Compound	Symmetry	Method	Remark	Magnetic moment per atom [μB/atom]	observed
Hf4Mn2In5	#55	r²SCAN	-	0.34	-
L12 FePt3	#221	PBEsol	-	0.00	FePt3 (disordered fcc, Fm-3m): saturation moment per atom = 1 μB (disordered by cold working, low temperature)
Cu	-	r²SCAN	-	0.00	-
Sm2V2O7	Fd-3m	r2SCAN+U	4f moments left out	0.18	-
CuAgAu2	P4/mmm	r²SCAN	-	0.00	-
HoTi2Al4	#139	r²SCAN	4f moments left out	0.00	-
CaLaFeSnO6	#7	r2SCAN+U	-	0.00	-
Dy2O2(CO3)	#63	r²SCAN	4f moments left out	0.00	-
normal spinel Mg2TiO4	Fd-3m	r²SCAN	-	0.00	-
Li3CrV2O6	#12	r2SCAN+U	-	0.00	-
LiMnZn6	P4/mmm	r²SCAN	-	0.00	-
GaSn2Bi	I-42d	r²SCAN	-	0.00	-
CsLaCdS3	Cmcm	r2SCAN+rVV10	-	0.00	-
Dy4CrGa12	#229	r²SCAN	4f moments left out; the magnetic order is undecided	0.18	-
CsUVO6	#14	r2SCAN+rVV10	-	0.00	-
FeRh2Te4	C2/m	r2SCAN+rVV10	-	0.00	-